Simulation summary

We ran DFT-LDA on CsCdBiBr6 (cesium cadmium bismuth bromide) in P312, trigonal and found that its harmonic mean of the directional hole effective masses is 3.265 m0, its G_VRH is 3.58 GPa, its aggregate Young's modulus Y (VRH) is 9.73 GPa, its C11 is 27.02 GPa and its C12 is 17.34 GPa.

We ran AK13 on Sr2SiO4 in Fddd (remark: doubtful) and found that its harmonic mean of the directional hole effective masses is 2.723 m0.

We ran DFT (PBEsol) on Mg4ZnTe5 in R3m and found that its harmonic mean of the directional hole effective masses is 0.355 m0, its G_VRH is 13.00 GPa, its aggregate Young's modulus Y (VRH) is 35.04 GPa, its C11 is 58.58 GPa and its C12 is 28.60 GPa.

We ran N12 on Na2HgSnSe2S2 in C2 and found that its harmonic mean of the directional hole effective masses is 0.615 m0.

We ran DFT (PBEsol) on NaAgCl6 (sodium silver chloride) in R-3, rhombohedral (remark: doubtful) and found that its harmonic mean of the directional hole effective masses is 1.494 m0.

When yttrium orthoaluminate in P3m1, trigonal is calculated with GAM, the harmonic mean of the directional hole effective masses is 1.533 m0, the G_VRH is 38.31 GPa, the aggregate Young's modulus Y (VRH) is 93.92 GPa, the C11 is 240.8 GPa and the C12 is 80.50 GPa.

We ran DFT (PBEsol) on CsRbCd2P2 in P-3m1 and found that its harmonic mean of the directional hole effective masses is 0.077 m0, its G_VRH is 20.44 GPa, its aggregate Young's modulus Y (VRH) is 50.65 GPa, its C11 is 87.93 GPa and its C12 is 32.50 GPa.

We ran r2SCAN meta-GGA on AlZnBTe4 in I-4, tetragonal (remark: doubtful) and found that its harmonic mean of the directional hole effective masses is 0.539 m0.

We ran DFT (PBEsol) on Cd2Li2BrCl5 in P1, triclinic and found that its harmonic mean of the directional hole effective masses is 1.867 m0, its G_VRH is 13.44 GPa, its aggregate Young's modulus Y (VRH) is 35.59 GPa, its Poisson's ratio from the Hill-averaged bulk and shear moduli is 0.324 and its longitudinal sound velocity vl (polycrystalline) is 3.697 km s⁻¹.

We ran OFR2 on BaCd2F6 (barium cadmium fluoride) in Immm, orthorhombic (remark: doubtful) and found that its harmonic mean of the directional hole effective masses is 4.598 m0.

When TaAu3SeTe3 in R3m, rhombohedral is calculated with DFT-LDA, the harmonic mean of the directional hole effective masses is 0.257 m0.

We ran vdW-DF3-opt1 on Mg2Cd3SeTe4 in R3m and found that its harmonic mean of the directional hole effective masses is 0.232 m0.